{"formula": "silicon-rich amorphous SiN:H containing 13 at.% hydrogen (modeled as Si52N56H16)", "case": "reaction Si-Si + H2 → Si-H + H-Si of one molecule with one Si-Si bond, at one 2.43 Å bond picked as typical, with the attacked Si bonded to 1 H, 2 N and 1 Si, and the leaving Si to 3 N and 1 Si at angles of 91°, 98° and 145° to the bond, in the product", "xc": "r2SCAN+rVV10", "remark": "the glass is a bond-switching model", "distance from the attacked Si to the leaving Si [Å]": 3.34, "distance from the attacked Si to the molecule's attacking H [Å]": 1.45, "distance from the molecule's attacking H to the transferred H [Å]": 1.72, "distance from the leaving Si to the transferred H [Å]": 1.46}